Calculated properties

DFT-r2SCAN run on orthorhombic CaGa2Al4 (Cmmm) finished: unscreened plasma frequency = 6.24 eV, root mean square (RMS) electron velocity on the Fermi surface = 8.23 ×10⁵ m/s, ρ·λ = 11.6 ×10⁻¹⁶ Ω m², lowest free-carrier plasma energy = 4.76 eV, maximum plasma energy ħω_p = 7.26 eV, resistivity × MFP along the best axis = 9.42 ×10⁻¹⁶ Ω m²